{"compound": "ordered WS1.75Se0.25", "space_group": "P3m1, no. 156", "system": "Bi(S) center (site 7 of 7), 1-in-21 replacement", "method": "PET-OMat-S+D3(BJ) (machine-learned potential)", "substitutional energy [eV]": 2.52}